First-principles data

r2SCAN+rVV10//rev-vdW-DF2 run on adsorbed CH2C(CH)N on Si-terminated CoSi2(111) (remark: the same calculation in rev-vdW-DF2 missed its lab check) finished: formation energy E_f with respect to gaseous CH4, NH3 and H2 = 3.82 eV
HSE run on substitutional nitrogen impurity (N_O) in amorphous InGaZnO4 prepared by melt quenching at 270 K/ps, mean over 4 sites with 2 In + 1 Ga + 1 Zn around the defect's anion, Fermi level at the conduction band minimum, against ½N2 and ½O2 (remark: a learned potential made the glass; not checked against measurements, and a related check on crystals missed) finished: defect formation energy, q = -1 = 3.93 eV
rev-vdW-DF2 run on SiHSiH adsorbed on Mo(321) (remark: this method missed its lab check) finished: formation energy referenced to gas-phase SiH4 and H2 = -3.52 eV
RPBE//rev-vdW-DF2 run on Ru(cymene) adsorbed on Ru(10-15), cymene: p-cymene (remark: the same calculation in rev-vdW-DF2 missed its lab check) finished: E_form (ref. Ru(s), CH4(g), H2(g)) = 9.62 eV
RPBE//rev-vdW-DF2 run on SiH3 adsorbed on Si-terminated tetragonal WSi2(112) (remark: the same calculation in rev-vdW-DF2 missed its lab check; some starts fell apart, so it may be short-lived) finished: formation energy referenced to gas-phase SiH4 and H2 = -0.55 eV
HSE06 (relaxed in HSE06) run on an interstitial O2 molecule in amorphous In-Ga oxide (In:Ga = 2:1), at a site beside a void where it rests at charge 0 as a triplet O2 molecule, with O bonded to no metal, and O bonded to no metal, Fermi level at the conduction band minimum, against O2 gas (remark: a learned potential made the glass; not checked against measurements, and a related check on crystals missed; without dispersion; one site in one model) finished: defect formation energy, q = 0 = 1.00 eV, defect formation energy, q = -1 = 0.55 eV, defect formation energy, q = -2 = 0.84 eV
HISS run on interstitial N2 molecule in a-InGaZnO of composition In:Ga:Zn = 2:2:1, at a site beside a void where it rests at charge 0 as an N2 molecule, with N bonded to no metal, and N bonded to no metal, Fermi level at the conduction band minimum, against N2 gas (remark: a learned potential made the glass; not checked against measurements; without dispersion; one site in one model) finished: defect formation energy, q = 0 = 1.47 eV
optB88-vdW//rev-vdW-DF2 run on CNH2 adsorbate on γ-phase TiAl(110) with Al termination (remark: the same calculation in rev-vdW-DF2 missed its lab check) finished: formation energy E_f with respect to gaseous CH4, NH3 and H2 = 0.92 eV
RPBE//rev-vdW-DF2 run on ring-C6 adsorbed on Al-terminated θ-CuAl2(001), ring-C6: a ring of bare carbon atoms (remark: the same calculation in rev-vdW-DF2 missed its lab check; the surface itself rearranges) finished: formation energy referenced to gas-phase CH4 and H2 = 13.15 eV
rev-vdW-DF2 run on SiClI2 adsorbed on the (010) surface of ScSi with mixed Sc/Si termination (lattice parameters c < a < b) (remark: this method missed its lab check; the program warned about an electronic state) finished: formation energy w.r.t. HCl(g) + SiH4(g) + HI(g) + H2(g) = -4.99 eV
r2SCAN+rVV10//rev-vdW-DF2 run on Pt(MeCp)(CH3) adsorbed on Si-terminated PtSi(011) (axes b < a < c) (remark: the same calculation in rev-vdW-DF2 missed its lab check) finished: E_form (ref. Pt(s), CH4(g), H2(g)) = 6.48 eV
optB88-vdW//rev-vdW-DF2 run on atomic O adsorbed on Si-terminated tetragonal MoSi2(112) precovered with 7.3 O per nm², 1.24 nm² cell (remark: the same calculation in rev-vdW-DF2 missed its lab check on clean surfaces; the surface itself rearranges; the layer rearranges into a lower form than its reference; the layer has a lower arrangement that the search missed; may include a further rebuilding of the surface) finished: formation energy referenced to gas-phase H2O and H2 = -2.35 eV, ΔE_ads relative to the clean surface (positive = weaker adsorption) = -1.33 eV
rev-vdW-DF2 run on RhCl(ads) on Si-precovered Rh(111) with an Si areal density of 15.9 × 10^14 cm⁻², 1.01 nm² cell (remark: this method missed its lab check on clean surfaces) finished: E_form (ref. Rh(s), HCl(g), H2(g)) = -1.34 eV, ΔE_ads relative to the clean surface (positive = weaker adsorption) = -1.57 eV
DD-PBE0 run on N on O's site in amorphous Ga-Zn oxide (Ga:Zn = 1:1), at an O site originally bonded to Ga at 1.83 Å, Ga at 1.84 Å, Zn at 1.98 Å, Fermi level at the conduction band minimum, against ½N2 and ½O2 (remark: a learned potential made the glass; not checked against measurements, and a related check on crystals missed; one site in one model) finished: defect formation energy, q = +1 = 7.78 eV, defect formation energy, q = -1 = 2.64 eV
HSE run on interstitial H near the interface of amorphous HfO2 on amorphous InGa3Zn2O8, 3.8 Å into the amorphous HfO2 from interface 2, bonded to 1 O at charge +1, bonded to 3 Hf at charge -1, Fermi level at the VBM of amorphous InGa3Zn2O8, against H2 molecules (remark: one site in one model; includes a wider rearrangement of the stack; not checked against measurements) finished: formation energy (q = -1) = 4.26 eV
r2SCAN+rVV10//rev-vdW-DF2 run on Mo(HCl)N adsorbed on Mo/N-terminated β-Mo2N(001) (remark: the same calculation in rev-vdW-DF2 missed its lab check; some starts fell apart, so it may be short-lived) finished: formation energy referenced to solid Mo and gas-phase HCl, NH3 and H2 = 0.66 eV
RPBE//rev-vdW-DF2 run on cyclo[CCHCHCHCHCH] adsorbate on CsCl-type RuSi(110), Ru/Si-terminated (remark: the same calculation in rev-vdW-DF2 missed its lab check) finished: formation energy referenced to gas-phase CH4 and H2 = 8.15 eV
HSE run on substitutional N on the O site in amorphous In-Ga-O (In:Ga = 1:1), mean over 5 sites with 2 In + 2 Ga around the defect's anion, Fermi level at the conduction band minimum, against ½N2 and ½O2 (remark: a learned potential made the glass; not checked against measurements, and a related check on crystals missed) finished: defect formation energy, q = -1 = 3.75 eV
RPBE//rev-vdW-DF2 run on cyclo-CCCH2CH2CCHCH2CH adsorbed on Ir(111) (remark: the same calculation in rev-vdW-DF2 missed its lab check) finished: formation energy referenced to gas-phase CH4 and H2 = 9.64 eV
DD-PBE0 run on oxygen interstitial (O_i) in a-In-Ga-Zn-O with In:Ga:Zn = 2:1:3, at a site where it rests at charge 0 as a peroxide ion, with O bonded to In at 2.16 Å, In at 2.25 Å, In at 2.29 Å, and O bonded to Zn at 2.07 Å, Zn at 2.10 Å, Fermi level at the conduction band minimum, against ½O2 (remark: a learned potential made the glass; not checked against measurements, and a related check on crystals missed; one site in one model; includes a lasting rearrangement of the glass) finished: defect formation energy, q = -2 = -1.24 eV
rev-vdW-DF2 run on COOH on the mixed nitrogen/titanium-terminated TiN (100) surface (remark: this method missed its lab check) finished: formation energy E_f with respect to gaseous H2O, CH4 and H2 = 1.35 eV
HSE run on substitutional N on the O site in amorphous In-Ga-O (In:Ga = 1:5), at an O site originally bonded to Ga at 1.84 Å, Ga at 1.84 Å, Ga at 1.92 Å, Fermi level at the conduction band minimum, against ½N2 and ½O2 (remark: a learned potential made the glass; not checked against measurements, and a related check on crystals missed; a single hole may be bound too weakly; one site in one model) finished: defect formation energy, q = 0 = 4.29 eV
RPBE//rev-vdW-DF2 run on adsorbed PF2 on Si-terminated NiSi2(111) (remark: the same calculation in rev-vdW-DF2 missed its lab check) finished: formation energy E_f with respect to gaseous HF, PH3 and H2 = -0.48 eV
DD-PBE0 run on an O vacancy holding two H in amorphous In-Zn oxide (In:Zn = 1:5), mean over sites, Fermi level at the conduction band minimum, against ½O2 and ½H2 (remark: a learned potential made the glass; not checked against measurements) finished: defect formation energy, q = +2 = 2.84 eV, defect formation energy, q = 0 = 3.30 eV
DD-PBE0 run on substitutional Cl on the O site in amorphous In-Zn-O (In:Zn = 2:1), mean over sites, Fermi level at the conduction band minimum, against ½Cl2 and ½O2 (remark: a learned potential made the glass; not checked against measurements; some sites trap no further electrons) finished: defect formation energy, q = +1 = 1.27 eV
optB88-vdW//rev-vdW-DF2 run on CH2NH2 on the mixed aluminum/rhodium-terminated RhAl (110) surface (remark: the same calculation in rev-vdW-DF2 missed its lab check) finished: formation energy E_f with respect to gaseous CH4, NH3 and H2 = 0.62 eV
RPBE//rev-vdW-DF2 run on adsorbed CH on Si-terminated Mo3Si(110) (remark: the same calculation in rev-vdW-DF2 missed its lab check) finished: formation energy referenced to gas-phase CH4 and H2 = 1.67 eV
r²SCAN run on a-InGaZnO (In:Ga:Zn = 5:1:6) with one O atom replaced by Cl, at an O site originally bonded to In at 2.14 Å, In at 2.20 Å, In at 2.21 Å, Fermi level at the conduction band minimum, against ½Cl2 and ½O2 (remark: a learned potential made the glass; not checked against measurements; one site in one model) finished: defect formation energy, q = +1 = 0.67 eV
r2SCAN+rVV10//rev-vdW-DF2 run on atomic H adsorbed on Ni/Si-terminated NiSi(111) precovered with 10.4 O per nm², 1.16 nm² cell (remark: the same calculation in rev-vdW-DF2 missed its lab check on clean surfaces; the surface itself rearranges; the layer rearranges into a lower form than its reference; the layer has a lower arrangement that the search missed; the search may have missed a lower arrangement of the layer; may include a further rebuilding of the surface) finished: E_form (ref. H2(g)) = -0.45 eV, ΔE_ads relative to the clean surface (positive = weaker adsorption) = 0.30 eV
HSE run on substitutional N on the O site in amorphous In-Zn-O (In:Zn = 5:1), at an O site originally bonded to Zn at 1.97 Å, Zn at 2.01 Å, In at 2.16 Å, In at 2.18 Å, Fermi level at the conduction band minimum, against ½N2 and ½O2 (remark: a learned potential made the glass; not checked against measurements, and a related check on crystals missed; one site in one model) finished: defect formation energy, q = +1 = 5.02 eV, defect formation energy, q = -1 = 4.39 eV
r2SCAN+rVV10//rev-vdW-DF2 run on adsorbed SiBr on Si-terminated TaSi2(10-12) (remark: the same calculation in rev-vdW-DF2 missed its lab check) finished: formation energy E_f with respect to gaseous SiH4, HBr and H2 = -1.67 eV
HSE06 (relaxed in HSE06) run on interstitial N2 molecule in a-InGaZnO of composition In:Ga:Zn = 3:1:2, mean over sites beside voids, Fermi level at the conduction band minimum, against N2 gas (remark: a learned potential made the glass; not checked against measurements; without dispersion) finished: defect formation energy, q = 0 = 1.42 eV